Calculated properties

Q: What does DFT-r2SCAN give for Ac2Si2S7 (space group P21/c)?
A: The incompressibility is 52 GPa.

Task: estimate the DFT-r2SCAN result for LiBaAl₃N₄ (space group #2).
Answer: incompressibility 135 GPa

Q: What does r2SCAN+rVV10 give for ZnIn₃P₄ (space group #215)?
A: The incompressibility is 71 GPa.

When BaB2O4 (β, R3) is measured, the bulk modulus is 60.6 GPa.
Task: estimate the DFT-r2SCAN result for BaB2O4 (space group R-3).
Answer: incompressibility 46 GPa

Task: estimate the r2SCAN+U result for ZnV7O17 (space group C2/m).
Answer: incompressibility 54 GPa

Task: estimate the DFT-r2SCAN result for Rb₄Hf₂B₇N₇F₁₂ (space group #143).
Answer: incompressibility 45 GPa

Q: What does DFT-r2SCAN give for Tl₂Ta₄O₁₁ (space group #20)?
A: The incompressibility is 189 GPa.

Q: What does DFT-r2SCAN give for Ni₃Sb₅ (space group #36)?
A: The incompressibility is 100 GPa.

Q: What does DFT-r2SCAN give for InAlO3 (space group Pnma)?
A: The incompressibility is 164 GPa.

Q: What does DFT-r2SCAN give for RhSbTe (space group Pnma)?
A: The incompressibility is 88 GPa.

Task: estimate the r2SCAN+U result for MgFe₅O₉ (space group #2).
Answer: incompressibility 194 GPa

Task: estimate the DFT-r2SCAN result for SrReO4 (space group P21/c).
Answer: incompressibility 58 GPa

Q: What does r2SCAN+U give for CuNbWO₆ (space group #146)?
A: The incompressibility is 127 GPa.

Q: What does r2SCAN+U give for KCa8Cu7F32 (space group Cmmm)?
A: The incompressibility is 63 GPa.

Task: estimate the r2SCAN+rVV10 result for Pt2Te3S (space group P-3m1).
Answer: incompressibility 53 GPa

Q: What does r2SCAN+rVV10 give for AgBe₆Au₁₁O₂₄ (space group #2)?
A: The incompressibility is 141 GPa.

Task: estimate the r2SCAN+rVV10 result for AgHfF7 (space group P21).
Answer: incompressibility 46 GPa

Task: estimate the r2SCAN+rVV10 result for CaY₁₄HfON₁₅ (space group #99).
Answer: incompressibility 172 GPa

Q: What does DFT-r2SCAN give for Nd₂MgAg₂ (space group #127)?
A: The incompressibility is 58 GPa.

Task: estimate the DFT-r2SCAN result for CaGd₄Bi₄O₁₃ (space group #12).
Answer: incompressibility 46 GPa

Q: What does DFT-r2SCAN give for Hf₂Al₃C₄ (space group #194)?
A: The incompressibility is 207 GPa.

Task: estimate the DFT-r2SCAN result for CuVMo₃S₈ (space group #58).
Answer: incompressibility 69 GPa

Task: estimate the r2SCAN+rVV10 result for PbTiO₄ (space group #15).
Answer: incompressibility 167 GPa

Q: What does r2SCAN+rVV10 give for K2Nd18Te21 (space group P-62m)?
A: The incompressibility is 42 GPa.